First-principles data

| compound | case | functional | remark | ΔRA relative to the clean boundary [fΩ m²] | AR [fΩ m²] | mean probability of electron backscattering at the interface [%] | ballistic Landauer conductance per unit area [×10¹⁵ S/m²] |
|---|---|---|---|---|---|---|---|
| Ni solutes at the coherent Σ3 (112) twin, tilt axis [1-10], in bcc Mo | substituting for Mo, 8.22 solute atoms per nm² | r²SCAN + Landauer transport | this method missed its lab check on pure metals' clean boundaries; may not be converged | 0.149 | 0.809 | 49.3 | 0.6090 |
| Ti at the (11-24)[1-100] symmetric tilt grain boundary in hcp Ru | substituting for Ru, 3.1 solute atoms per nm² | LAK + Landauer transport | the same calculation in r2SCAN missed its lab check on pure metals' clean boundaries; may not be converged | -0.039 | 0.710 | 55.6 | 0.7840 |